{"compound": "amorphous HfO2 film surface with an areal OH density of 6.7/nm²", "system": "tetraisopropoxohafnium adsorbed, in-plane cell area 2.39 nm², pressure of the gas 10 Pa", "method": "transition-state theory on r2SCAN+rVV10", "remark": "not checked against measurements; one patch of a glass that a learned potential made", "log10 of the equilibrium fractional coverage by the intact molecule, ignoring reactions (250 °C)": 0.0}
{"compound": "α-cristobalite SiO2(101) slab with 4.9 Si-H terminations per nm² of surface", "system": "Mo(CO)6 adsorbed, in-plane cell area 1.63 nm², pressure of the gas 10 Pa", "method": "transition-state theory on optB88-vdW//r2SCAN+rVV10", "remark": "not checked against measurements", "log10 of the equilibrium fractional coverage by the intact molecule, ignoring reactions (250 °C)": -8.4}
{"compound": "bare TiN(100)", "system": "H2 adsorbed on a full inhibitor layer of methanesulfonic acid (bound by MeSO3H → CH3SO3* + ½ H2; 5.6 per nm²), 1.78 nm² cell, gas at 10 Pa", "method": "transition-state theory on rev-vdW-DF2//r2SCAN+rVV10", "remark": "r2SCAN+rVV10 missed its lab check on layers' densities and losses", "log10 of the equilibrium fractional coverage by the intact molecule, ignoring reactions (250 °C)": -7.6}
{"compound": "clean W(110)", "system": "tris(cyclopentadienyl)lanthanum adsorbed on a full inhibitor layer of butanethiol (bound by BuSH → C4H9S* + ½ H2; 6.1 per nm²), less one molecule per cell,, in-plane cell area 1.48 nm², pressure of the gas 10 Pa", "method": "transition-state theory on r2SCAN+rVV10", "remark": "not checked against measurements; the reference layer relaxed to a lower form; with estimated vibrations", "log10 of the equilibrium fractional coverage by the intact molecule, ignoring reactions (250 °C)": -6.9}
{"compound": "clean Cu(111)", "system": "tricarbonyl(trimethylenemethane)ruthenium adsorbed on a full inhibitor layer of (dimethylamino)dimethyl(octyl)silane (bound by SiMe2(nOct)(NMe2) → SiC12H28N* + ½ H2; 1.3 per nm²), less one molecule per cell,, in-plane cell area 1.48 nm², pressure of the gas 10 Pa", "method": "transition-state theory on rev-vdW-DF2//r2SCAN+rVV10", "remark": "not checked against measurements; with estimated vibrations", "log10 of the equilibrium fractional coverage by the intact molecule, ignoring reactions (250 °C)": -7.8}